Computed values

Crystal; Symmetry; System; Theory; Typical nearest-neighbour Ga–Ga separation [Å]; Typical separation of Ga from its nearest W neighbour [Å]; Typical nearest-neighbour W–W separation [Å]
W; Im-3m; randomly distributed Ga_W substitutional defects, c = 12.0/100 per lattice site; DFT (PBEsol); 2.98; 2.71; 2.68